{"formula": "Na2UHfN4 (sodium uranium hafnium nitride)", "sg": "P2/m, no. 10", "xc": "DFT-r2SCAN", "effective hole mass along a direction 5° from the a axis [m0]": 0.77, "hole effective mass along the b axis [m0]": 0.93, "hole effective mass at 5° from the normal to the ab plane [m0]": 3.7}
{"formula": "Mg2GaVO6 (magnesium gallium vanadium oxide)", "sg": "R3, no. 146", "xc": "DFT-r2SCAN", "O 2p orbital occupancy per atom": 5.1, "occupied O 2p band centre relative to the VBM [eV]": -2.22}